DFT results

Within r2SCAN on HSE06 geometries, the (Sn_Si + Cu_i) complex in diamond cubic silicon in Fd-3m (charge 0, spin 1/2, about C2v symmetry, nucleus: Si with 4 Si at 2.34 to 2.36 Å, 4.77 Å from the atom with the most spin, mean of 2 alike) (remark: probably depends on the cell's size) is found to have a net spin on the atom (in its Voronoi cell) of 0.022 electrons.

Within DD-PBE0 on HSE06 geometries, the (Sn_Hf + W_Hf) complex in baddeleyite-type hafnium dioxide (charge +1, spin 1/2, about C1 symmetry, nucleus: W with 7 O at 1.93 to 2.21 Å, part of the defect and with the most spin) is found to have a net spin on the atom (in its Voronoi cell) of 0.748 electrons.

Within DD-PBE0 on HSE06 geometries, F on O's site next to F on O's site in monoclinic ZrO2 in P21/c (charge +1, spin 1/2, on the O site with 3 Zr at a mean 2.09 Å and the O site with 3 Zr at a mean 2.09 Å, about C1 symmetry, nucleus: Zr with 7 O at 2.07 to 2.27 Å, 3.28 Å from the atom with the most spin) is found to have a net spin on the atom (in its Voronoi cell) of 0.116 electrons.

Within r2SCAN on HSE06 geometries, a defect pair of a Sc dopant on a Si site and a vanadium dopant on a Si site in 4H-silicon carbide (4H polytype, charge -1, spin 1/2, on the quasi-cubic site of Si and the quasi-cubic site of Si, about C1 symmetry, nucleus: Si with 4 C at 1.86 to 1.89 Å, 3.07 Å from the atom with the most spin, mean of 2 alike) is found to have a net spin on the atom (in its Voronoi cell) of 0.010 electrons.